{"formula": "Pt5Co3", "sg": "Cmmm", "case": "zinc interstitial", "xc": "DFT-r2SCAN", "remark": "with one Co atom pushed out of its site, with the framework broken", "binding energy of one added Zn atom [eV]": -1.54}